Simulation summary

r2SCAN+rVV10 predicts that a lone Au adatom on TiN(111) with O filling all the sites that the next N layer would occupy (remark: the adatom is metastable, as it's lower once it enters or rearranges the surface; an idealized termination) has a distance to the nearest O atom (at its lowest site) of 2.11 Å, a height above the clean surface's outermost atom (at its lowest site) of 2.17 Å, a Bader charge (at its lowest site) of 0.23 e and a magnitude of its Hirshfeld spin moment (at its lowest site) of 0.44 μB.
r2SCAN+rVV10 predicts that a single Cu adatom on bare α-Al2O3(0001) has a distance to the nearest O atom (at its lowest site) of 2.03 Å, a height above the clean surface's outermost atom (at its lowest site) of 1.52 Å, a Bader charge (at its lowest site) of 0.06 e and a magnitude of its Hirshfeld spin moment (at its lowest site) of 0.58 μB.